* monoclinic AgCu2AsSeS3 (space group Cm): MACE-MPA-0 (machine-learned potential) lowest zone-center optical phonon frequency (negative if imaginary) 42.33 cm⁻¹
* monoclinic AlScIn2O6 (space group C2/m): SevenNet-0+D3(BJ) (machine-learned potential) lowest zone-center optical phonon frequency (negative if imaginary) 28.47 cm⁻¹
* rhombohedral Ga7P4As3 (space group R3m): GFN1-xTB (tight binding) lowest zone-center optical phonon frequency (negative if imaginary) 33.85 cm⁻¹
* cubic Pb2HfSrO6 (space group F-43m): MACE-MPA-0 (machine-learned potential) lowest zone-center optical phonon frequency (negative if imaginary) -186.7 cm⁻¹